First-principles data

Formula & Space group & Case & Functional & Remark & G$_{ball}$/W [G₀/nm] & Conductance per unit cross-section in the ballistic limit [×10¹⁵ S/m²] & Ratio of ballistic conductance per cross-sectional area to that of the bulk & Conductivity relative to bulk at the same constant relaxation time \\
\hline
IrSi & Pnma & unsupported 0.55-nm-thick nanosheet with (100) faces, made, 6 atomic layers thick, terminated on each side by Si 1.00 Å above the next Ir plane before relaxation, current in the [001] direction at 300 K & PBEsol on rescaled r²SCAN geometries & not checked against measurements & 3.06 & 0.429 & 1.30 & 1.30 \\